| crystal | case | theory | Wiberg bond order from Cu to the ligand's sulfuryl O | smallest WBI between Cu and a coordinated water molecule | largest Cu–water Wiberg bond order |
|---|---|---|---|---|---|
| aqueous [Cu(SO4)(H2O)5] | octahedral, doublet, ligand bound by 1 sulfuryl O; ligand, in any protonation state: sulfate | ωB97M-V/SMD//B3LYP-D4 with no outer waters | 0.24 | 0.07 | 0.18 |